Computed values

Cu2ZnBr4 [P-42m], Cd substituting for Cu, 1 in 8 by DFT (r2SCAN) => unit-cell parameter a 5.756 Å, unit cell dimension c 5.583 Å, average bond length at the dopant site (4 nearest neighbors) 2.869 Å, relative change in volume per atom 4.916 %
Al3Ga2BAs6 [Cm], zinc atom occupying an aluminum lattice site (site 3 of 3), site fraction 1/18 by DFT (r2SCAN) => unit-cell parameter a 20.32 Å, cell length b 3.890 Å, unit cell dimension c 6.816 Å, average bond length at the dopant site (4 nearest neighbors) 2.461 Å, relative change in volume per atom -0.167 %